Computed values

r2SCAN, with independent particles predicts that Sr2IrZnGe6 (space group P4mm) has an imaginary part of the film's refractive index at 193 nm of 2.25, a real part of the film's complex refractive index at 193 nm of 1.11 and an absorber thickness for OD = 3 at λ = 193 nm of 50 nm.
r2SCAN+U with the gap of HSE06, with independent particles gives monoclinic LuNiO₃ an imaginary part of the film's refractive index at 193 nm of 0.54 and a real part of the film's complex refractive index at 193 nm of 1.80.
r2SCAN with the gap of HSE06, with independent particles gives double perovskite Ca₂FeO₆Os an imaginary part of the film's refractive index at 193 nm of 0.89, a real part of the film's complex refractive index at 193 nm of 1.60 and an absorber thickness for OD = 3 at λ = 193 nm of 121 nm.
r2SCAN, with independent particles gives 3R-CaGe2 (space group R-3m) an imaginary part of the film's refractive index at 193 nm of 2.06 and a real part of the film's complex refractive index at 193 nm of 0.98.
r2SCAN with the gap of HSE06, with independent particles gives Mg₂O₄Si (space group #36) an imaginary part of the film's refractive index at 193 nm of 0.00 and a real part of the film's complex refractive index at 193 nm of 1.89.
r2SCAN+rVV10, with independent particles gives Ni₅Se₈ (nickel selenide) (space group #216) an imaginary part of the film's refractive index at 193 nm of 1.19 and a real part of the film's complex refractive index at 193 nm of 1.74.
r2SCAN, with independent particles predicts that Mg₂AuGa₃ intermetallic (space group #156) has an imaginary part of the film's refractive index at 193 nm of 1.92, a real part of the film's complex refractive index at 193 nm of 0.61 and an absorber thickness for OD = 3 at λ = 193 nm of 61 nm.
r2SCAN+D4 with the gap of HSE06, with independent particles gives Bi₂Ge₂Se₅ (space group #164) an imaginary part of the film's refractive index at 193 nm of 1.54 and a real part of the film's complex refractive index at 193 nm of 0.68.
r2SCAN, with independent particles gives Gd₂Au₃In₅ intermetallic (space group #36) an imaginary part of the film's refractive index at 193 nm of 1.79, a real part of the film's complex refractive index at 193 nm of 1.05 and an absorber thickness for OD = 3 at λ = 193 nm of 63 nm.
r2SCAN, with independent particles predicts that La₄Sn₂Sb (lanthanum tin antimonide) (space group #122) has an imaginary part of the film's refractive index at 193 nm of 2.24 and a real part of the film's complex refractive index at 193 nm of 1.14.
r2SCAN, with independent particles predicts that BaRhIn2 (space group Cmcm) has an imaginary part of the film's refractive index at 193 nm of 1.66, a real part of the film's complex refractive index at 193 nm of 1.23 and an absorber thickness for OD = 3 at λ = 193 nm of 67 nm.
r2SCAN with the gap of HSE06, with independent particles gives Ba₂C₆CaN₆O₆ (space group #148) an imaginary part of the film's refractive index at 193 nm of 0.91 and a real part of the film's complex refractive index at 193 nm of 2.74.
r2SCAN, with independent particles gives PrZnGa intermetallic (space group #194) an imaginary part of the film's refractive index at 193 nm of 2.23 and a real part of the film's complex refractive index at 193 nm of 1.03.
r2SCAN, with independent particles predicts that C14 Laves phase DyMg2 (space group P63/mmc) has an imaginary part of the film's refractive index at 193 nm of 1.80 and a real part of the film's complex refractive index at 193 nm of 0.50.
r2SCAN+rVV10, with independent particles gives BiNiSe (space group P213) an imaginary part of the film's refractive index at 193 nm of 1.99 and a real part of the film's complex refractive index at 193 nm of 1.58.
r2SCAN, with independent particles gives Sc2O (space group I41/amd) an imaginary part of the film's refractive index at 193 nm of 1.15 and a real part of the film's complex refractive index at 193 nm of 1.14.
r2SCAN, with independent particles gives BaAu₃Bi₃ intermetallic (space group #176) an imaginary part of the film's refractive index at 193 nm of 1.82, a real part of the film's complex refractive index at 193 nm of 1.24 and an absorber thickness for OD = 3 at λ = 193 nm of 61 nm.
r2SCAN, with independent particles predicts that ZrFe₃Si₂ (zirconium iron silicide) (space group #12) has an imaginary part of the film's refractive index at 193 nm of 2.05 and a real part of the film's complex refractive index at 193 nm of 1.91.
r2SCAN+U with the gap of HSE06, with independent particles gives CuFe2V3O12 (space group P-1) an imaginary part of the film's refractive index at 193 nm of 1.19 and a real part of the film's complex refractive index at 193 nm of 2.06.
r2SCAN+rVV10, with independent particles gives Au₃InBi₂ intermetallic (space group #63) an imaginary part of the film's refractive index at 193 nm of 1.76 and a real part of the film's complex refractive index at 193 nm of 0.97.
r2SCAN+U with the gap of HSE06, with independent particles gives Fe₂NiO₂₄P₆Ti₃ (space group #146) an imaginary part of the film's refractive index at 193 nm of 0.51 and a real part of the film's complex refractive index at 193 nm of 1.73.
r2SCAN, with independent particles predicts that Tm3Rh4Cd (space group R-3m) has an imaginary part of the film's refractive index at 193 nm of 2.10, a real part of the film's complex refractive index at 193 nm of 1.72 and an absorber thickness for OD = 3 at λ = 193 nm of 51 nm.
r2SCAN, with independent particles predicts that V₁₂CoGa₃ intermetallic (space group #47) has an imaginary part of the film's refractive index at 193 nm of 2.12, a real part of the film's complex refractive index at 193 nm of 1.26 and an absorber thickness for OD = 3 at λ = 193 nm of 52 nm.
r2SCAN with the gap of HSE06, with independent particles predicts that NaScO₂ (sodium scandium oxide) (space group #166) has an imaginary part of the film's refractive index at 193 nm of 0.53 and a real part of the film's complex refractive index at 193 nm of 2.52.